Calculated properties

MgZnO2 (P3m1), biaxial ε_∥ = +1%, (0001) plane by HSE06@PBE -> calculated E_gap 3.57 eV; vs experimental value: Mg0.5Zn0.5O (alloy): band gap = 4.5 eV (film)
GaAl2N3 (P63mc) by r²SCAN -> ε(0) 8.7
AuCu3-type ScIn3 (Pm-3m), -3.6% strain applied along the [111] axis by PBE (remark: doubtful) -> average Fermi velocity 5.693 10⁵ m/s
Al5P4As (I-4) by PET-OMAD-S (machine-learned potential) -> lowest Γ-point phonon frequency excluding acoustic modes (imaginary reported as negative) 128.4 cm-1
GeZrN2 (R-3m) by SevenNet-l3i5 (machine-learned potential) -> bulk modulus K 186 GPa
LaTe3, sheet, on the lattice of ThTe3 by r²SCAN -> work function 5.75 eV
K3Sr (Pm-3m) by PBEsol -> average volume per atom 65.4 Å³/atom
AlB2-type TiB2 by optB88-vdW -> lowest Γ-point phonon frequency excluding acoustic modes (imaginary reported as negative) 497.7 cm-1
Hf3NbO8 (Cmmm) by PBEsol (remark: doubtful) -> electronic DOS in a window of about ±0.4 eV centered on the Fermi energy 0.338 states/eV per atom
TiPtAl2 (Pmc21) by vdW-DF-C09 -> electronic DOS in a window of about ±0.2 eV centered on the Fermi energy 0.740 states/eV per atom
HfSnS4 (P2/m), biaxial ε_∥ = -1.5%, (100) plane by PBE+D3(BJ) -> strain energy per atom 4.922 meV atom⁻¹, mean biaxial stress (tension positive) -2.365 GPa
ScGa2AlO6 (R3), biaxial ε_∥ = -3%, (0001) plane by PBE -> lattice constant a 4.920 Å, lattice parameter c 14.02 Å, density ρ 5.210 g/cm3, mean nearest-neighbour distance 1.910 Å, shortest Ga–X distance (X in the first shell) 1.928 Å, first-shell Ga bond distance (max.) 2.127 Å